First-principles data

| formula | symmetry | system | functional | remark | result |
|---|---|---|---|---|---|
| bare C54-TiSi2(001) | - | reaction Ru(tmm)(CO)3 → Ru(tmm)(CO)2* + CO* (Ru(tmm)(CO)3 = tricarbonyl(trimethylenemethane)ruthenium) at a full inhibitor layer of acetylacetone (enol) (bound by Hacac → C5H7O2* + H*; 2.6 per nm²), less one molecule per cell,, 1.57 nm² cell, gas at 10 Pa | transition-state theory on r2SCAN+rVV10 | not checked against measurements; from a constrained structure, not a true saddle; other bonds change too; the inhibitors move aside, over an unknown barrier; the product can fall back, so it assumes a further step that takes 1 s; the slab has a lower form; with estimated vibrations | log10 of the site-normalized net reaction rate in s⁻¹ at 150 °C, with competing channels neglected 4.2; log10 of the site-normalized net reaction rate in s⁻¹ at 250 °C, with competing channels neglected 4.2; log10 of the site-normalized net reaction rate in s⁻¹ at 350 °C, with competing channels neglected 2.8 |
| Al2Lu | Fd-3m | Cl on Lu's site | GGA-PBEsol | not checked against measurements | ΔE_f relative to the most stable Cl site (Al-rich limit set by E_f = 0 for a native defect) 0.00 eV; ΔE_f relative to the most stable Cl site (Lu-rich limit set by E_f = 0 for a native defect) 1.56 eV; formation energy relative to the most stable Cl site, at the midpoint of the chemical potential range 0.03 eV |
| surface-bound HN(CH3)2 on aluminum-terminated RuAl(100) | - | - | RPBE//rev-vdW-DF2 | the same calculation in rev-vdW-DF2 missed its lab check | adsorption energy E_ads (negative = bound) -0.47 eV; formation energy w.r.t. CH4(g) + NH3(g) + H2(g) 1.72 eV |
| InGaZnO4 in the amorphous phase | - | O atom (of a hydroxyl; neighbours Ga at 1.91 Å (which has 5 O), In at 2.27 Å (6 O), In at 2.57 Å (6 O); H at 0.982 Å; 0.98 Å from the defect) at interstitial H (charge +1; as a hydroxyl; nearest metals Ga at 2.4 Å, In at 2.5 Å, In at 2.7 Å, In at 2.9 Å and In at 3.0 Å) | HSE06 ΔSCF on r2SCAN geometries | a learned potential made the glass; without the cell's charged background, about 0.2 eV higher per unit of positive charge | O 1s XPS binding energy shift vs. the mean over O atoms in the defect-free film 1.73 eV |
| AlCl3 on fluorinated α-Al2O3(0001), bridging F density 15.3 × 10¹⁴ cm⁻² | - | molecularly adsorbed at 0.73 per nm² | r2SCAN+rVV10 | - | surface distortion energy 0.06 eV; adsorbate deformation energy 0.05 eV; interaction term of the adsorption energy, with adsorbate and surface in their deformed geometries -0.52 eV; non-local dispersion part of the adsorption energy -0.29 eV; ΔZPE_ads 0.02 eV; largest harmonic wavenumber of the adsorbed species 612 cm⁻¹ |
| an isolated pair of neutral Co and Rh atoms | - | lowest electronic state found, head-on collision, by centre-of-mass energy | scalar-relativistic LDA | not checked against measurements | closest-approach distance at 1 eV 1.555 Å; closest-approach distance at 3 eV 1.504 Å; closest-approach distance at 10 eV 1.389 Å; closest-approach distance at 30 eV 1.228 Å; closest-approach distance at 100 eV 1.011 Å; closest-approach distance at 300 eV 0.804 Å |
| clean NiSi(010) facet (space group No. 62 in the Pnma setting, shortest lattice vector b) | - | HfCl4 adsorbed on a full inhibitor layer of aniline (bound by aniline → C6H6N* + H*; 2.7 per nm²), surface cell area 1.13 nm² | r2SCAN+rVV10 | the slab has a lower form | nearest-neighbour distance from the molecule's Cl to surface Ni 2.42 Å; d(Hf_mol···H_inh), shortest 2.09 Å; nearest-neighbour distance from the molecule's Hf to surface Si 2.83 Å; z-position of the precursor Hf relative to the top heavy atom of the undisturbed layer -1.9 Å; net charge of the adsorbed molecule by Bader charge analysis -0.33 e |
| gaseous NOI | - | name: iodooxonitrogen | ωB97M-V//ωB97X-D3(BJ) | not checked against measurements | vertical ionization potential 9.49 eV; adiabatic ionization energy 9.00 eV; electron affinity (vertical) 1.71 eV; AEA to a weakly bound anionic complex of fragments 2.63 eV |
| Si(001)-(2×1) with all other surface sites capped by H | - | reaction GeH4(g) → GeH3* + H* (dissociative adsorption) at the two atoms of one dimer (bare Si and bare Si), 2.36 nm² supercell | transition-state theory on HSE06-D3(BJ)//r2SCAN+rVV10 | r2SCAN+rVV10 missed its lab check on barriers | log10 r (r in s⁻¹ per free site), from the gas phase at 1 Torr and 400 °C 3.4; log10 r (r in s⁻¹ per free site), from the gas phase at 1 Torr and 600 °C 3.3; log10 r (r in s⁻¹ per free site), from the gas phase at 1 Torr and 800 °C 3.3; log10 r (r in s⁻¹ per free site), from the gas phase at 1 Torr and 1000 °C 3.3; common logarithm of the rate constant in s⁻¹ for the adsorbed reactant to cross the barrier at 400 °C 10.0; common logarithm of the rate constant in s⁻¹ for the adsorbed reactant to cross the barrier at 600 °C 10.5 |
| amorphous In-Ga-Zn-O (In:Ga:Zn = 3:1:2) | - | O atom (bonded to 1 In, 1 Ga and 1 Zn; 3.42 Å from the defect) at interstitial H (charge +1; as a hydroxyl; nearest metals Zn at 2.2 Å, Ga at 2.5 Å, Ga at 2.8 Å, Zn at 2.8 Å and In at 3.0 Å) | HSE06 on r2SCAN geometries | such values missed their lab check; a learned potential made the glass | C_Q (e²qQ/h) of ¹⁷O 6.08 MHz |
| Hf2Si | I4/mcm | - | PBEsol + defect scattering theory | not checked against measurements | Δρ_0 per at.% excess Si, Si_Hf antisite-compensated, dilute limit 25.4 μΩ·cm |
| the aqueous cleavage of the Si-O bond of Si(CH3)2(OH)-OH (a cluster model of a low-k organosilicate) by HF2⁻ | - | 3 further explicit waters, etchant at 1 mol/L, associative path | LC-ωPBE-D3(BJ)/SMD//B3LYP-D4 | this method missed its lab check | effective activation Gibbs energy at 25 °C (maximum rise above the lowest preceding minimum, reactants included) 69.1 kJ mol⁻¹; decadic logarithm of the Eyring–Polanyi rate per bond in s⁻¹ at 25 °C with etchant at 1 mol dm⁻³ 0.7 |
| cleavage of the Si–Si bond in the Si cluster model SiH2(SiH3)-SiH3 by aqueous F⁻ | - | 1 further explicit water, etchant at 1 mol/L, associative path | ωB97M-V/C-PCM//B3LYP-D4 | this method missed its lab check; with so few waters the separated reactants lie too high, so the etchant seems too reactive | relative Gibbs energy of the pre-reactive complex (25 °C, separated reactants as zero) 19.9 kJ mol⁻¹; ΔG‡(TS1) vs. separated reactants (Si–F formation, 25 °C) 22.8 kJ mol⁻¹; relative Gibbs energy of intermediate 1 (adduct, 25 °C, separated reactants = 0) 10.9 kJ mol⁻¹; free energy of the second transition state (Si–Si bond breaking) with respect to the isolated reactants at 25 °C 52.3 kJ mol⁻¹; second-intermediate free energy referenced to the free reactants (bond broken, entering group bonded to the centre, 25 °C) 47.6 kJ mol⁻¹; free energy of the third intermediate, with the bond cleaved and a new group attached to the centre, with respect to the isolated reactants at 25 °C 44.1 kJ mol⁻¹ |
| pre-reaction complex of the gas-phase oxidative addition Co(CO)3 + Si2H6 → Co(SiH3)2(CO)3 | - | spin multiplicity 2 | ωB97X-D3(BJ) | - | length of the Si-Si bond cleaved in the reaction 2.33 Å; breaking Si–Si bond order from Mayer analysis 0.93; Co–Si bond length (shorter bond formed by the reaction) 2.36 Å; Co–Si bond order (Mayer) for the shorter of the bonds formed in the reaction 0.58; Co···Si separation for the longer bond made in the reaction 3.50 Å; MBO of the longer Co–Si bond formed by the reaction 0.05 |
| gas-phase EI fragmentation pathway IrH2 + e⁻ → IrH + H⁺ + 2e⁻ | - | - | r2SCAN-D4//ωB97X-D3(BJ) | not checked against measurements | thermodynamic threshold energy at 0 K 16.73 eV |
| ScSi | Cmcm, No. 63 | silicon-on-scandium-site plus scandium monovacancy pair | r²SCAN | not checked against measurements; its lowest form is 2 × Sc vacancy plus Si interstitial; a lower path may exist | migration volume along c 4.7 Å3; effective attempt frequency from the Vineyard formula, c direction 14 THz; magnitude of the imaginary frequency at the saddle point along c 2.9 THz |
| unmodified WO3(001) in the monoclinic phase | - | ordered monolayer of the thiol C6H6S (R-SH → RS* + H*, R = phenyl, H* on a surface anion), molecular coverage 1.84 nm⁻², 1 per periodic cell | BEEF-vdW on rev-vdW-DF2 geometries | this kind of calculation missed its lab check; such changes were mostly too negative; protons moved, so the layer isn't quite the equation's product | work function shift ΔΦ on coating (vacuum-level step, excluding band bending) -1.18 eV |
| initially bare Si0.5Ge0.5(100), with buckled dimers (p(2×2)), after adsorbing 0.8 HCl per nm² | - | removal of one surface atom as GeH(g), 1.23 nm² supercell | rev-vdW-DF2//r2SCAN+rVV10 | not checked against measurements; an upper bound; one random arrangement of the alloy | energy of removal at the most favourable site found, using surface ligands where any are needed 5.24 eV |
| CaAl4 | I4/mmm, No. 139 | aluminum vacancy | r2SCAN + transition-state theory with r2SCAN vibrations | this method missed its lab check on diffusion in compounds; the barrier is too low for transition-state theory | base-10 logarithm of the point-defect diffusivity (cm²/s) at 300 °C for migration within the basal plane -4.2 |
| amorphous In-Ga-Zn-O (In:Ga:Zn = 2:1:1) | - | Ga atom (bonded to 4 O; 3.76 Å from the defect) at interstitial H (charge -1; as H on metal; nearest metals Zn at 1.6 Å, In at 1.8 Å, In at 3.2 Å, In at 3.4 Å and Ga at 3.5 Å) | r²SCAN | not checked against measurements; a learned potential made the glass; usually not the lowest form at this charge; includes a lasting rearrangement of the glass; without the cell's charged background, about 0.2 eV higher per unit of positive charge; with the core hole its sign may differ | initial-state Ga 1s binding energy relative to the average for gallium in the defect-free film -0.39 eV; initial-state ΔBE(Ga 1s) vs. the same atom without the defect 0.00 eV |
| OH-terminated amorphous TiO2 (4.1 OH nm⁻²) | - | reaction O-H* + Ru(PhEt)(Et-chd) → O-Ru(Et-chd)(PhEt·H)* (Ru(PhEt)(Et-chd) = (1-ethyl-1,4-cyclohexadiene)(ethylbenzene)ruthenium), surface cell area 1.46 nm² | optB88-vdW//r2SCAN+rVV10 | not checked against measurements; one patch of a glass that a learned potential made | ΔE_rxn (separated reactants → adsorbed products) -1.46 eV |
| Sn adatom on a free-standing 1H-WSe2 monolayer with a V_Se2 column vacancy (top and bottom Se of the same column missing) | - | - | rev-vdW-DF2 on r2SCAN+rVV10 geometries | not checked against measurements | through-plane migration barrier across the sheet from the landing site 3.08 eV |
| amorphous In-Ga-Zn oxide (In:Ga:Zn = 2:1:3) | - | O atom (bonded to 2 In and 1 Ga; to 3 In and 1 Ga without the defect; 3.45 Å from the defect) at an O vacancy holding one H (charge +1; as H on metal; the missing O was bonded to 1 In and 2 Zn; nearest metals Zn at 2.0 Å, Zn at 2.2 Å, In at 2.5 Å, Zn at 3.0 Å and In at 3.1 Å) | r²SCAN | not checked against measurements; a learned potential made the glass; without the cell's charged background, about 0.2 eV higher per unit of positive charge; with the core hole its sign may differ | initial-state O 1s binding energy relative to the average for oxygen in the defect-free film 0.36 eV; initial-state ΔBE(O 1s) vs. the same atom without the defect -0.12 eV |
| amorphous In-Ga-Zn-O (In:Ga:Zn = 1:3:2) | - | Ga atom (bonded to 4 O; 2.47 Å from the defect) at an O vacancy holding two H (charge +2; as one H on metal and a hydroxyl; the missing O was bonded to 2 In, 1 Ga and 1 Zn; nearest metals Ga at 1.7 Å, In at 2.2 Å, Zn at 2.6 Å, In at 2.7 Å and Ga at 3.7 Å) | HSE06 on r2SCAN geometries | such values missed their lab check; a learned potential made the glass | gallium-71 quadrupolar coupling C_Q 38.5 MHz |
| clean wurtzite ZnO(10-10) surface | - | reaction Zn* + SiBr4(g) → [1 Si in Zn's place, with 2 Br adsorbed]* + ZnBr2(g) at a top Zn atom (originally bonded to 3 O), 1.34 nm² supercell | RPBE//r2SCAN+rVV10 | not checked against measurements | conversion reaction energy -3.29 eV |
| amorphous InGaZn4O7 with an amorphous HfO2 overlayer | - | O atom (bonded to 3 Hf at 2.04 to 2.21 Å; 1.8 Å into the amorphous HfO2 from the interface) in a stack | r2SCAN ΔSCF on HSE06 geometries | atoms' shifts narrowly missed their lab check; one small model of the interface; includes this model's interface dipole | O 1s chemical shift from the average binding energy in the bulk-like region of the amorphous InGaZn4O7 -0.47 eV |
| NH2 on F-precovered Ir(111) (13.6 F/nm²) | - | supercell area of 1.03 nm² | rev-vdW-DF2 | this method missed its lab check on clean surfaces | formation energy w.r.t. NH3(g) + H2(g) -1.25 eV; change in E_ads with respect to the pristine surface (positive = less strongly bound) -0.74 eV |
| non-crystalline In-Zn oxide of metal composition In:Zn = 1:1 | - | O atom (bonded to 4 In; 3.89 Å from the defect) at interstitial H (charge +1; as a hydroxyl; nearest metals Zn at 2.4 Å, Zn at 2.6 Å, In at 2.6 Å, In at 2.8 Å and In at 3.0 Å) | HSE06 on r2SCAN geometries | such values missed their lab check; a learned potential made the glass | C_Q (e²qQ/h) of ¹⁷O 3.43 MHz |
| Si dangling bond back-bonded to three Si atoms near the Al2O3/Si(001) interface | - | 0.9 Å deep in Si, interface 1, top Al2O3/Si(001) interface | HSE | one site in one model | net spin magnetic moment in charge state -1 0.00 μB; nearest-neighbour distance of the Si atom (Si–Si), q = -1 2.315 Å; IAO atomic charge of Si for the defect in charge state -1 -0.22 e |
| wurtzite AlN co-doped with Ca (16.7% of cation sites) and Hf (16.7% of cation sites) | - | zero stress, one Al32Ca8Hf8N48 special quasirandom structure (SQS) | r2SCAN+rVV10 | - | average effective coordination number of N 3.5; average bond length of N 1.945 Å |
| the reaction NH3* → NH2* + H* on Rh(111) precovered with 4.0 Cl per nm² | - | 1.01 nm² cell | r2SCAN+rVV10//rev-vdW-DF2 | not checked against measurements; the slab's lower magnetic state isn't used | energy of reaction with all species adsorbed separately 0.45 eV |
| monolayer WSe2 with an adsorbed Ti_6 cluster | - | unreacted on the surface | HSE06+D3(BJ)//r2SCAN+rVV10 | the same calculation in r2SCAN+rVV10 missed its lab check; rests on an intact structure that is metastable against reacting with the surface; the program warned about an electronic state; the flat form isn't level | energy of the heaped or upright form less the flat-lying form -1.05 eV |